compound & space group & system & theory & remark & work function [eV] & experiment \\
\hline
Ge2MoSi2Ti (100) & C2, No. 5 & 8.4-Å-thick slab & DFT-PBEsol & - & 4.44 & - \\
NaCl-type scandium phosphide (001) & - & 8.0-Å-thick slab & DFT-PBE & doubtful & 4.17 & - \\
AgCuSn (100) & I4/mmm, No. 139 & 8.2-Å-thick slab & DFT-r2SCAN & - & 4.39 & - \\
Al2Pd3 (110) & I4/mmm, No. 139 & 4.4-Å-thick slab & DFT-r2SCAN & - & 4.66 & - \\
IrRu (110) & P4/mmm, No. 123 & 5.7-Å-thick slab & DFT-PBEsol & - & 5.27 & - \\
Au3K2 (100) & Immm, No. 71 & 9.7-Å-thick slab & DFT-r2SCAN & - & 2.86 & - \\
As2Br2TiZr & P2/m, No. 10 & 2D sheet, 1-layer & DFT (LDA) & - & 5.08 & - \\
AuIn2 & - & (111) film, about 11 Å thick, with Al for the outermost In & DFT-r2SCAN & - & 4.36 & - \\
MnP-type nickel germanide (100) & - & 10.6-Å-thick slab & DFT-PBEsol & - & 4.72 & - \\
tungsten & - & film with its surfaces parallel to the (110) planes, approx. thickness 11 Å, Nb instead of the outermost W & DFT-PBEsol & - & 4.74 & - \\
titanium nitride (001) & - & 14.9-Å-thick slab & rev-vdW-DF2 & - & 3.19 & TiN (Fm-3m): work function 3.74 eV \\
MgSb2 (010) & P21/m, No. 11 & 8.1-Å-thick slab & DFT-PBE & - & 4.25 & - \\
ordered Ba0.8Sr0.2 (100) & I4/m, No. 87 & 5.4-Å-thick slab & DFT-PBE & - & 0.66 & - \\
Mo2SnTe8W & Pm, No. 6 & 2D sheet, 1-layer & DFT (LDA) & doubtful & 4.75 & - \\
Pt3V (111) & Pm-3m, No. 221 & 6.7-Å-thick slab & DFT-PBEsol & - & 5.36 & - \\
iron(II) oxide (101) & P42/mmc, No. 131 & 7.3-Å-thick slab & DFT-PBEsol & not the ground state & 4.77 & FeO (NaCl type, Fm-3m): work function 3.85 eV \\